Simulation summary

amorphous InGaZnO4 (cooled at 270 K/ps), Zn atom (neighbours O at 1.87, 1.90, 1.96 and 2.12 Å; H at 1.79 Å; nearest metal In at 3.06 Å; 1.79 Å from the defect) at interstitial H (charge 0; as H on metal; nearest metals Zn at 1.8 Å, In at 2.1 Å, In at 2.7 Å, Ga at 3.2 Å and In at 3.5 Å)
functional: r2SCAN meta-GGA
remark: a learned potential made the glass; the structure isn't a minimum in HSE06; the isotropic part lacks core polarization; this form is never the stable one in HSE06
⁶⁷Zn isotropic hyperfine parameter A_iso: -59.0 MHz
zinc-67 principal hyperfine parameter A of smallest magnitude: -44.0 MHz
principal value of A(⁶⁷Zn) with the second-largest magnitude: -54.5 MHz
largest-magnitude principal component of the zinc-67 hyperfine interaction: -78.6 MHz